Calculated properties

We ran DFT-PBEsol on Mn₃CrMo₄ (P4/mmm) (+3% biaxial strain in the (001) plane) and found that its density of states within about 0.2 eV of the Fermi energy is 1.275 states/eV per atom, its electron spin polarization in an energy window around E_F is 39.34 %, its largest atomic spin magnetic moment is 0.902 μ_B, its energy relative to the unstrained structure is 22.80 meV per atom and its ⟨σ_∥⟩ (tension positive) is 8.725 GPa.
When TiTa2C (Cmmm) (on the lattice of ZrTa2C) is calculated with SCAN, the density of states within about 0.2 eV of the Fermi energy is 0.679 states/eV per atom and the mean carrier speed at the Fermi energy is 3.226 10⁵ m/s.
We ran WC+SOC on SnIn₂Au₂ (P3̄m1) (remark: doubtful: the k-mesh, or the interpolation on it, may be too coarse) and found that its density of states within about 0.2 eV of the Fermi energy is 0.392 states/eV per atom.
We ran DFT (r2SCAN) on Sn₂NbTaY₂ (P4̄m2) (+4.5% shear strain between [110] and [001]) and found that its density of states within about 0.2 eV of the Fermi energy is 0.970 states/eV per atom, its energy relative to the unstrained structure is 7.637 meV per atom and its shear stress σ_s is 2.284 GPa.